Computed values

harmonic transition-state theory on RPBE//rev-vdW-DF2 run on reaction Al(Me-amd)Cl* → Al(Me-amd)* + Cl* on Al/Cu-terminated η2-CuAl(001) (axes b < c < a), Me-amd: N,N'-dimethylacetamidinate finished: log₁₀ of the forward rate constant k_f (s⁻¹) at 200 °C = 3.6, log₁₀ of the forward rate constant k_f (s⁻¹) at 300 °C = 5.6, log₁₀ of the forward rate constant k_f (s⁻¹) at 400 °C = 7.1, log10(k_rev/s⁻¹) at 300 °C, per site at unit coverages = 12.7